Simulation summary

ScSbSeSTe, 2D slab | DFT-PBE | alloy formation energy referenced to the corresponding ScSbSe2Te and ScSbS2Te sheets -0.225 meV/atom